Simulation summary

rev-vdW-DF2 gives NbSnPtS₆ [P3m1] (+3.38% shear deformation between [11̄00] and [112̄0]) a density of states within about 0.2 eV of the Fermi level of 0.271 states/eV per atom, an energy relative to the unstrained cell of 4.078 meV/atom and a shear stress of 1.916 GPa.

HSE06 gives AuRh₇ [Fm3̄m] a bulk modulus of 266 GPa.